{"formula": "freestanding HfO₂ membrane with (1̄11) faces and 6 cation layers, derived from the monoclinic P21/c polymorph", "case": "1 substitutional Be (Hf site, second cation layer) and 1 V_O per 44 Å² supercell, clean slab", "xc": "one-shot HSE06 on r2SCAN+rVV10 orbitals and geometries", "remark": "not checked against measurements", "solution energy (taking up wurtzite BeO and giving off monoclinic HfO2) [eV per Be]": 2.485}